DFT results

| compound | symmetry | case | theory | calculated minimum direct energy gap [eV] |
|---|---|---|---|---|
| GeSi5 | C222 | +3% biaxial strain in the (001) plane | PBE0 | 1.398 |